Simulation summary

rock salt zirconium nitride (space group Fm-3m), (001) surface plane, 11.4 Å thick film | PW91 | density of states within about 0.2 eV of the Fermi level: 0.343 states/eV per atom
WMoReS6 (space group Cm), sheet, 2 layers | r2SCAN+D3(BJ) | density of states within about 0.2 eV of the Fermi level: 0.423 states/eV per atom
MgSn (space group Pmmn), (100) surface plane, 10.6 Å thick film | PBEsol | density of states within about 0.2 eV of the Fermi level: 0.431 states/eV per atom
tellurium (space group Pm-3m), (111) surface plane, 14.5 Å thick film | LDA (remark: doubtful) | density of states within about 0.2 eV of the Fermi level: 0.518 states/eV per atom
FeB-type HfSi (space group Pnma) | PBE | density of states within about 0.2 eV of the Fermi level: 0.217 states/eV per atom
vanadium diselenide (space group P-3m1), atomically thin sheet, 5L | rev-vdW-DF2 | density of states within about 0.2 eV of the Fermi level: 0.799 states/eV per atom
copper, (111) surface plane, 6.2 Å thick film | LDA (remark: doubtful) | density of states within about 0.2 eV of the Fermi level: 0.349 states/eV per atom
NiTeSe (space group P3m1), (11-20) surface, 9.3 Å film | PBE | density of states within about 0.2 eV of the Fermi level: 0.499 states/eV per atom
MgNSe3 (space group R-3) | PBE+D3(BJ) | density of states within about 0.2 eV of the Fermi level: 0.167 states/eV per atom
2H-TaS2 (space group P63/mmc), sheet, 1 layer | PBE+D3(BJ) | density of states within about 0.2 eV of the Fermi level: 0.744 states/eV per atom
Co2PtNi2 (space group R3m), (11-20) surface plane, 6.4 Å thick film | PBE | density of states within about 0.2 eV of the Fermi level: 1.373 states/eV per atom | spin polarisation near the Fermi level: -70.61 % | largest spin moment on one atom: 1.961 μB
NiFe, (110) film, about 10 Å thick | PBEsol | density of states within about 0.2 eV of the Fermi level: 0.870 states/eV per atom | largest spin moment on one atom: 2.921 μB